Calculated properties

r2SCAN shifted to the HSE06 gap run on FeCr2Se4 [C2/m] finished: refractive-index anisotropy at 589 nm = 0.324
r2SCAN+rVV10 shifted to the HSE06 gap run on Rb2Sc2UTe6 [C2/m] finished: refractive-index anisotropy at 589 nm = 0.543